Computed values

Task: estimate the HSE06 result for Ra₃Sr₂CaSe₃Te₃ [#8] (remark: doubtful: it includes the strain energy of another functional's geometry).
Answer: energy of mixing from RaSrSeTe and RaCaSeTe in the R3m structure 3.371 meV/atom